Calculated properties

formula  case  method  remark  O 1s BE shift (initial state only) vs. mean O BE of the defect-free film [eV]  initial-state O 1s core-level shift (CLS) from the same atom's binding energy in the pristine structure [eV]
melt-quenched amorphous InGaZnO4 (quench rate 3 K/ps)  O atom (bonded to 2 Ga and 1 Zn; 3.04 Å from the defect) at an O vacancy holding one H (charge +1; as H on metal; the missing O was bonded to 1 Ga and 3 Zn; nearest metals Ga at 1.8 Å, Zn at 1.9 Å, Zn at 2.9 Å, Zn at 3.1 Å and Ga at 3.3 Å)  r²SCAN  not checked against measurements; a learned potential made the glass; includes a lasting rearrangement of the glass; without the cell's charged background, about 0.2 eV higher per unit of positive charge; with the core hole its sign may differ  -0.37  0.02